Calculated properties

Crystal & Symmetry & Case & Method & Remark & Result \\
\hline
protactinium carbide (PaC) & Fm$\bar{3}$m & (100) slab & GGA-PBE & - & work function 2.18 eV \\
demicheleite-(Br) (bismuth sulfide bromide) & - & - & r2SCAN+rVV10 & - & net magnetic moment 0.00 μB/atom \\
sodium-doped SnSe with a dopant concentration of 10^18.15 cm⁻³, annealed at 275 °C after growth at 325 °C, an anion share of 1 and a hydrogen partial pressure of 10^−2.5 bar & - & - & VASP (PBEsol) & - & log10 of the holes per cm³ 19.61; supersaturation -0.414 eV \\
MgIn2Te2O10 & P42/mnm & - & HSE06+D3 & - & volume 11.5 Å³/atom \\
NV (charge state −1) in diamond with a C-13 isotope fraction of 3.5% under an applied strain of (0, 0, +1)% & - & - & our DFT code (PBE, 216 sites) and PyCCE & - & contact coupling a of ¹³C at C1 119 MHz; nuclear memories per centre 1.24; Ramsey time T2* 0.447 µs; Hahn-echo time T2 0.290 ms \\
CeOs2 & Fd-3m & (111) surface & GGA-PBE & - & surface energy 1.94 J/m2 \\
WSe2, doped with 10^20 cm⁻³ Ta, grown at 1050 °C with anion share 0.3 & - & - & VASP (PBEsol) & - & log10 of the holes per cm³ 20.00; acceptor level 0.0789 eV; log10 of the solubility per cm³ 21.18; supersaturation -0.720 eV \\
Li1 Sb2 Te3 Th4 & R$\bar{3}$m & compare: mixture & RPBE & - & band gap in RPBE 0.00 eV \\
Ca1 Hf1 S6 Tm2 & R3 & - & a learned potential, on slabs that it relaxed and DFT didn't & - & mean surface energy of the equilibrium shape, from slabs that a learned potential relaxed and DFT didn't 0.80 J/m²; share of the equilibrium shape on its main form of face, from slabs that a learned potential relaxed and DFT didn't 50 %; flatness of the equilibrium shape, from slabs that a learned potential relaxed and DFT didn't 1.22; elongation of the equilibrium shape, from slabs that a learned potential relaxed and DFT didn't 1; sphericity of the equilibrium shape, from slabs that a learned potential relaxed and DFT didn't 0.91 \\
Cu1 Lu1 O1 Se1 & P4/nmm & - & r2SCAN+rVV10 & - & volume 15.6 Å³/atom \\
As2 Cu1 Zr1 & P4/nmm & - & GGA-PBE & - & density 7.37 g/cm³; energy above competing phases 38 meV/atom; cohesive energy 4.52 eV/atom; states at Fermi level 0.46 per eV per atom \\
F4 Ga1 Tl1 & Cmcm & - & r2SCAN+rVV10 & - & formation energy -2.66 eV/atom \\
hexagonal 4H-SiC grown at T = 2175 °C (anion share 1) and doped to 10^19.5 cm⁻³ with beryllium and to 10^19.5 cm⁻³ with nitrogen & - & - & VASP (PBEsol) & an upper limit & log10 of the holes per cm³ 0.0000 \\
Hf1 Mg1 Sc1 & P$\bar{3}$m1 & - & r²SCAN & - & formation energy 0.01 eV/atom \\
Au2 Pb1 U1 & P6$_3$/mmc & - & r²SCAN & - & density 14.57 g/cm³; energy above competing phases 34 meV/atom; cohesive energy 4.11 eV/atom; states at Fermi level 0.64 per eV per atom \\
Ga2 Ge1 Ni2 & P$\bar{3}$m1 & - & r²SCAN & - & density 7.95 g/cm³; energy above competing phases 48 meV/atom; cohesive energy 4.08 eV/atom; states at Fermi level 0.25 per eV per atom \\